First-principles data

crystal & functional & remark & (0/+) level's depth below the conduction band minimum [eV] & (-/0) level's depth below the conduction band minimum [eV] \\
\hline
Mg_B–V_N complex in free-standing monolayer h-BN & r2SCAN+rVV10+SOC & the conduction band edge is a weakly bound state; such values missed their lab check & 5.55 & 1.35 \\